Computed values

| Formula | Space group | Case | Method | Remark | Top optical phonon [cm-1] |
|---|---|---|---|---|---|
| Rb<sub>2</sub>PdF<sub>3</sub>Br | Amm2 | - | PET-MAD-S 1.6+D3(BJ) (machine-learned potential) | without LO-TO splitting | 501 |
| η-AuSn<sub>4</sub> | Ccce | - | HSE06 | without LO-TO splitting | 142 |
| K<sub>2</sub>AuBr<sub>2</sub>Cl<sub>2</sub> | Cmmm | -0.5% isotropic strain within the (001) plane | HSE06 | without LO-TO splitting | 266 |
| AgPN<sub>2</sub> | I-42d | - | GAM | without LO-TO splitting | 1098 |
| CaBi<sub>2</sub>SnO<sub>6</sub> | R3 | - | PBEsol | without LO-TO splitting | 593 |
| CdSbO2F | P21/m | - | rVV10 | without LO-TO splitting | 616 |
| Rb2TeS2 | Cmc21 | +3% biaxial strain in the (001) plane | PBEsol | without LO-TO splitting | 314 |
| PdAgO<sub>2</sub> | Pmmm | - | r2SCAN | without LO-TO splitting | 545 |